## gas-phase addition WOF4 + SiH3N(CH3)2 → W(N(CH3)2)(SiH3O)F4
transition-state theory with Eckart tunneling on PW6B95-D3(BJ)//ωB97X-D3(BJ) results
remark: not checked against measurements; may be far slower at low pressure
base-10 logarithm of the limiting high-pressure rate constant k∞ in cm³ molecule⁻¹ s⁻¹ at 100 °C: -18.9
base-10 logarithm of the limiting high-pressure rate constant k∞ in cm³ molecule⁻¹ s⁻¹ at 200 °C: -18.3
base-10 logarithm of the limiting high-pressure rate constant k∞ in cm³ molecule⁻¹ s⁻¹ at 300 °C: -17.9
base-10 logarithm of the limiting high-pressure rate constant k∞ in cm³ molecule⁻¹ s⁻¹ at 400 °C: -17.6

## reconstructed a-SiO₂ surface with F, one impact of a neutral 25 eV F atom, incident along the normal, on a line that passes 0.56 Å from F 1.4 Å below the top and 0.92 Å from Si 2.3 Å below the top, slab at 0 K, at the moment of the greatest force on the projectile
PBEsol on r²SCAN geometries results
remark: not checked against measurements; one trajectory, not a mean; a learned potential made the glass
E_pot − E_pot(slab at rest, projectile at ∞): 9.43 eV

## cubic RuSi (ruthenium monosilicide) (#221), vacancy-mediated Al diffusion, on Si's site, paired with a vacancy of Si, rich limits set by the pure elements or spontaneous vacancies, ignoring other compounds
RPBE on r²SCAN geometries results
remark: the same calculation in r2SCAN missed its lab check; diffusion in real samples may be far faster
Q with thermal equilibrium vacancies (Ru-rich limit): 2.41 eV
Q with thermal equilibrium vacancies (Si-rich limit): 2.88 eV

## decomposition of HCHO* to HCO* + H* on the (0001) surface of ruthenium precovered with ethylbenzene at 1.3 molecules per square nanometer, 1.59 nm² cell, PhEt: ethylbenzene
r²SCAN+rVV10//rev-vdW-DF2 results
remark: the same calculation in rev-vdW-DF2 missed its lab check on clean surfaces' barriers; the clean surface's cell may differ in width
transition-state destabilisation relative to the clean surface, both energies referenced to the gas (positive = less stable): -0.04 eV